DFT results

1. Mo3Si (No. 223), randomly located molybdenum vacancy defects (V_Mo), 16% of Mo sites, equivalent to 12.0 per 100 total lattice sites: PBEsol smallest nearest-neighbour separation between silicon atoms 3.89 angstrom, closest Si···Mo contact 2.50 angstrom, smallest nearest-neighbour separation between molybdenum atoms 2.32 angstrom
2. 0.5 ML O(3-fold hollow)/Mo(110)-(2×1), C atom (bonded to 3 H and C) of intact adsorbed acetic acid, adsorbate coverage of 0.89 per nm²: RPBE ΔSCF on r²SCAN+rVV10 geometries (remark: not checked against measurements) C 1s core-level shift relative to C bonded to 3 H and one C in gas-phase AcOH after adding the work function of the adsorbate-free surface -0.72 eV
3. HiPr-amd adsorbed on Si-terminated NiSi2(111), HiPr-amd: N,N'-diisopropylacetamidine: rev-vdW-DF2 (remark: this method missed its lab check) Ead (negative = bound) -1.43 eV, formation energy (gas-phase references: CH4, NH3, H2) 5.27 eV
4. elementary step cyclo[CH(SiH3)CHCHCHCH]* ⟶ cyclo[CH(SiH2)CHCHCHCH]* + H* on the Ru/Si-terminated (110) facet of RuSi in the CsCl structure: harmonic transition-state theory on r²SCAN+rVV10//rev-vdW-DF2 (remark: the same calculation in rev-vdW-DF2 missed its lab check on barriers; it probably has a faster way to split) log10 of the forward rate constant in s⁻¹ at 200 °C 10.3, log10 of the forward rate constant in s⁻¹ at 300 °C 10.8, log10 of the forward rate constant in s⁻¹ at 400 °C 11.2, log10 of the site-normalized backward rate constant in s⁻¹ at unit coverages, 300 °C 10.1, log10 γ at 300 °C, γ = reaction probability per gas-surface collision 0.0
5. amorphous In-Zn-O with In:Zn = 1:1, O atom (bonded to 2 In and 2 Zn; 3.44 Å from the defect) at interstitial H (charge -1; as H on metal; nearest metals In at 1.8 Å, Zn at 2.3 Å, Zn at 2.6 Å, Zn at 2.7 Å and In at 3.2 Å): r2SCAN (remark: not checked against measurements; a learned potential made the glass; usually not the lowest form at this charge; without the cell's charged background, about 0.2 eV higher per unit of positive charge; with the core hole its sign may differ) ΔEB(O 1s, initial state) with respect to the pristine-film O average -0.36 eV, defect-induced initial-state shift in the O 1s binding energy of the same atom 0.09 eV
6. surface dissociation step CH3CH2CH2* + * → CH3CHCH2* + H* on Al/Co-terminated CoAl(110): rev-vdW-DF2 (remark: not checked against measurements) ΔE_rxn (species adsorbed separately) -0.77 eV
7. Mn-for-Al substitution at the Σ5 (310)[001] symmetric tilt grain boundary in RuAl of CsCl type, one solute per 0.84 nm² of boundary area: RPBE (remark: not checked against measurements; the host has moments that may be an artifact) Δ(2γ_int) per solute atom in the Rice-Wang model, solute in the as-cleaved position (negative = embrittling) 0.25 eV
8. aqueous-phase silicon–carbon bond oxidation of Si(OH)3-CH3 (a model cluster for a low-dielectric-constant organosilicate) with H2O2 as the oxidant, 3 additional explicit water molecules, 1 M etchant, stepwise oxidation: PBE0-D3(BJ)/SMD//B3LYP-D4 (remark: this method missed its lab check; the change with temperature is unreliable) log10(k_Eyring/s⁻¹) per bond at 80 °C with 1 mol/L etchant -12.3
9. disordered RuO2 layer on Ru(0001), with 3.8 OH per nm² (a model of ruthenium's native oxide), reaction HfCl4 → HfCl3* + Cl* at a full inhibitor layer of bis(dimethylamino)dimethylsilane (bound by SiMe2(NMe2)2 + H* → SiC4H12N* + C2H7N; 1.9 per nm²), surface cell area 1.57 nm², p = 10 Pa: transition-state theory on rev-vdW-DF2//r²SCAN+rVV10 (remark: not checked against measurements; its electronic state is in doubt; one patch of a glass that a learned potential made; the product can fall back, so it assumes a further step that takes 1 s; with estimated vibrations) log10 of the net rate per site in s⁻¹ at 150 °C, for this reaction in the absence of competing ones 0.9, log10 of the net rate per site in s⁻¹ at 250 °C, for this reaction in the absence of competing ones -2.1, log10 of the net rate per site in s⁻¹ at 350 °C, for this reaction in the absence of competing ones -4.2
10. HBr adsorbed on bare monoclinic HfO2(001), coverage 0.95 per nm², reacted: split into Br (on Hf) and H (on O), 1 Br-H bond opened: HSE06-D3//r²SCAN+rVV10 (remark: not checked against measurements; the surface is metastable, as it has a lower form) adsorption energy with surface reaction, referenced to the gas-phase molecule (exothermic negative) -3.25 eV
11. non-crystalline In–Ga–Zn oxide with [In]:[Ga]:[Zn] = 2:1:2, In atom (bonded to 5 O; 3.93 Å from the defect) at an O vacancy (charge +2; the missing O was bonded to 1 Ga and 3 Zn; nearest metals Ga at 1.8 Å, Zn at 2.0 Å, Zn at 2.2 Å, Zn at 2.7 Å and In at 3.6 Å): r2SCAN (remark: such values missed their lab check, which had only other elements; a learned potential made the glass) QCC C_Q for In-115 114 MHz, quadrupolar asymmetry parameter ηQ 0.71
12. SiH2OC(CH3)(CHC(CH3)(O)) adsorbed on Pt(111): rev-vdW-DF2 (remark: some starts fell apart, so it may be short-lived) shortest O-Pt distance (adsorbate O, surface Pt) 2.19 angstrom, shortest C-Pt distance (adsorbate C, surface Pt) 2.12 angstrom, shortest Si-Pt distance (adsorbate Si, surface Pt) 2.30 angstrom, length of the longest C-C bond within the adsorbed species 1.53 angstrom, largest C-O bond length inside the adsorbate 1.40 angstrom, intra-adsorbate O–Si bond length 1.70 angstrom
13. SiO2(101) (α-cristobalite, single SiOH: 4.9 nm⁻²), V atom (in Cl2OV; bonded to O and 2 Cl, and to O of the surface) of the adsorbed product of the step O-H* + VOCl3 → O-VOCl2* + HCl, adsorbate coverage of 0.61 per nm²: r²SCAN ΔSCF on r²SCAN+rVV10 geometries (remark: its lab check passed, but had no case like this; its calibration, in a metal, may not carry over; the product may have lower forms; less sure, as electrons probably drifted into a level that the hole pulls down; less sure for a transition metal in a compound) binding energy Eb of the vanadium 2p3/2 level with respect to the vacuum level of the surface without adsorbates (calibrated to one measured line) 523.78 eV
14. rutile cell of 8 TiO2 formula units with 1 Ti replaced with Zn and 2 H inserted interstitially, lowest-energy configuration found, relaxed to zero stress, space group Cm, parent rutile axes with a ≤ b: LDA (remark: not checked against measurements; undoped rutile TiO2 comes out much too soft; includes local shifts around the defects) average polar displacement of Ti along a 0.070 angstrom, b component of the average Ti polar displacement 0.038 angstrom, mean Ti polar displacement along the c axis 0.000 angstrom, polarization P from ionic displacements and formal charges 10.2 μC cm⁻²
15. wurtzite AlN (P63mc), vanadium (V, which isn't a vacancy) on Al's site: r²SCAN with HSE06 band edges (remark: such peaks were too low in GaN; this method missed its lab check on levels) vertical emission energy for radiative electron capture by the +1 state 2.24 eV
16. dissociation of adsorbed SiBr2CH3 into adsorbed CH3 and SiBr2 on the Si-terminated TaSi2(10-12) surface: harmonic transition-state theory on optB88-vdW//rev-vdW-DF2 (remark: the same calculation in rev-vdW-DF2 missed its lab check on barriers) log10 of the forward rate constant in s⁻¹ at 200 °C 2.7, log10 of the forward rate constant in s⁻¹ at 300 °C 4.4, log10 of the forward rate constant in s⁻¹ at 400 °C 5.6, log10 of the site-normalized backward rate constant in s⁻¹ at unit coverages, 300 °C 6.0